Compound  Space group  Functional  Remark  Result
film of monoclinic Ni<sub>3</sub>Sn<sub>4</sub>(20-1) on trigonal PtS<sub>2</sub>(0001)  -  r²SCAN+rVV10 with HSE06 band edges  this method failed a lab check: a barrier's change between two metals on one substrate  n-type Schottky barrier height 0.536 eV; p-type Schottky barrier height 0.664 eV
Ti<sub>2</sub>Ni<sub>3</sub>Zn  P-3m1, No. 164  r2SCAN  -  crystal density 7.35 g cm⁻³; energy relative to the most stable decomposition products 28 meV/atom; cohesive energy of the solid 4.52 eV per atom; D(E<sub>F</sub>) 0.76 per eV per atom
I4/mmm Sr2TiO4(001) on Fd-3m MgAl2O4(100)  -  r²SCAN+rVV10 with HSE06 band edges  -  valence band step from MgAl<sub>2</sub>O<sub>4</sub> to Sr<sub>2</sub>TiO<sub>4</sub> 1.11 eV; conduction band step from MgAl<sub>2</sub>O<sub>4</sub> to Sr<sub>2</sub>TiO<sub>4</sub> -2.63 eV
P63/m Si3N4(10-10) on I-42d ZnSnP2(110)  -  r²SCAN+rVV10  -  work of separation per unit area 1.60 J m-2; closest atomic contact across the interface 1.69 Å; interfacial dipole -0.363 eV
rhombohedral CaCN<sub>2</sub>(01-12)/tetragonal CuGaS<sub>2</sub>(110) stack  -  r²SCAN+rVV10  -  work of separation per unit area 1.02 J m-2; closest atomic contact across the interface 2.06 Å; interfacial dipole -2.06 eV
I41/a SrZnF4(001) on Fm-3m MgS(100)  -  r²SCAN+rVV10 with HSE06 band edges  -  valence band step from MgS to SrZnF<sub>4</sub> -2.90 eV; conduction band step from MgS to SrZnF<sub>4</sub> 0.921 eV
film of hcp Tl(0001) on rock-salt NaI(100)  -  r²SCAN+rVV10 with HSE06 band edges  this method failed a lab check: a barrier's change between two metals on one substrate  n-type Schottky barrier height 1.64 eV; p-type Schottky barrier height 2.83 eV
cubic ZrN(100)/orthorhombic Rb<sub>2</sub>PtS<sub>2</sub>(001) stack  -  r²SCAN+rVV10  this method failed a lab check: work of separation  work of separation per unit area 0.374 J m-2
fcc Al(110)/cubic CuBr(110) stack  -  r²SCAN+rVV10  this method failed a lab check: work of separation  work of separation per unit area 1.00 J m-2
Bi(0001) on KCl(001) (rock salt structure)  -  r²SCAN+rVV10  this method failed a lab check: a work of adhesion's change between two substrates  interface separation energy 0.180 J m-2; adhesion work (no more than twice the surface energy of the metal) 0.175 J m-2; contact angle θ 116 deg
Nb3Cu on amorphous ZrO2  -  r2SCAN  a learned potential made the glass; this method failed a lab check: effective work function on HfO₂  effective work function (EWF) 3.94 eV
hexagonal Zr(10-11)/ZrSi2-type HfGe<sub>2</sub>(001) stack  -  r²SCAN+rVV10  -  work of separation per unit area 3.81 J m-2; closest atomic contact across the interface 2.65 Å; contact potential difference -0.342 eV
Cu<sub>27</sub>Ag<sub>13</sub>  P1, No. 1  r2SCAN  -  formation energy per atom 0.11 eV per atom
film of cubic InSb(110) on cubic Cu<sub>3</sub>NbS<sub>4</sub>(110)  -  r²SCAN+rVV10 with HSE06 band edges  -  valence band step from Cu<sub>3</sub>NbS<sub>4</sub> to InSb 1.26 eV; conduction band step from Cu<sub>3</sub>NbS<sub>4</sub> to InSb -1.23 eV
trigonal CaMg<sub>2</sub>Sb<sub>2</sub>(0001)/cubic SiGe(110) stack, lattice match 2  -  r²SCAN+rVV10  -  work of separation per unit area 0.967 J m-2; closest atomic contact across the interface 2.56 Å; interfacial dipole -1.54 eV
P-3m1 Mg3Sb2(0001) on R-3 CrI3(0001)  -  r²SCAN+rVV10 with HSE06 band edges  -  valence band step from CrI<sub>3</sub> to Mg<sub>3</sub>Sb<sub>2</sub> 1.12 eV; conduction band step from CrI<sub>3</sub> to Mg<sub>3</sub>Sb<sub>2</sub> 0.159 eV
film of trigonal Cs<sub>2</sub>PtC<sub>2</sub>(11-20) on orthorhombic FeP<sub>2</sub>(010)  -  r²SCAN+rVV10 with HSE06 band edges  -  valence band step from FeP<sub>2</sub> to Cs<sub>2</sub>PtC<sub>2</sub> 0.856 eV; conduction band step from FeP<sub>2</sub> to Cs<sub>2</sub>PtC<sub>2</sub> 0.756 eV
film of orthorhombic CrSBr(001) on hexagonal MoTe<sub>2</sub>(0001)  -  r²SCAN+rVV10 with HSE06 band edges  -  valence band step from MoTe<sub>2</sub> to CrSBr -1.34 eV; conduction band step from MoTe<sub>2</sub> to CrSBr -0.815 eV
Fd-3m HfMo2(111) on P63/mmc Ti(0001)  -  r²SCAN+rVV10  -  work of separation per unit area 5.93 J m-2; closest atomic contact across the interface 2.77 Å; contact potential difference 0.297 eV
Fm-3m TiN(100) on R-3 ZnSnF6(11-20)  -  r²SCAN+rVV10  -  closest atomic contact across the interface 1.90 Å; interfacial dipole -3.19 eV
film of double perovskite Ca<sub>3</sub>WO<sub>6</sub>(10-1) on cubic BaSnO<sub>3</sub>(110)  -  r²SCAN+rVV10 with HSE06 band edges  -  valence band step from BaSnO<sub>3</sub> to Ca<sub>3</sub>WO<sub>6</sub> 0.0898 eV; conduction band step from BaSnO<sub>3</sub> to Ca<sub>3</sub>WO<sub>6</sub> 2.12 eV
WSi<sub>2</sub>(110)/1L-α-In<sub>2</sub>Se<sub>3</sub> (octahedral In down) junction  -  r²SCAN+rVV10 with HSE06 band edges  the sheet didn't stay whole; this method failed a lab check: a barrier's change between two contacts, against spectra  n-type Schottky barrier height -0.558 eV; p-type Schottky barrier height 2.10 eV
fcc Au(111)/orthorhombic YAlO<sub>3</sub>(100) stack  -  r²SCAN+rVV10  this method failed a lab check: work of separation  work of separation per unit area 0.989 J m-2
orthorhombic ThS<sub>2</sub>(011)/cubic Ge(110) stack  -  r²SCAN+rVV10  -  work of separation per unit area 1.18 J m-2; closest atomic contact across the interface 2.37 Å; interfacial dipole -0.155 eV